DFT results

compound & symmetry & case & method & remark & result \\
\hline
Mn$_{2}$Pd$_{7}$Sn$_{3}$ & I4/mmm & neutral V$_{\mathrm{Pd}}$ (next to 8 Pd and 6 Sn), supercell size: 24 atoms, reference: pure elements & PET-OMat-S (machine-learned potential) & doubtful: it relaxed to a cell whose proportions differ from the given one's by over 8% & E$_{form}$ 1.00 eV \\
TaTi$_{2}$O$_{6}$ & P4$_{2}$/mnm & (001) facet, t$_{film}$ = 4.5 Å & PBEsol & - & largest atomic spin magnetic moment 0.353 Bohr magnetons \\
Fe$_{5}$Co$_{6}$Al & Immm & (001) facet, t$_{film}$ = 17.9 Å & PBEsol & - & net magnetization 1.89 μB per atom \\
Mg5HfAu6 & C2/m & - & r2SCAN & - & calculated bandgap energy 0.00 eV \\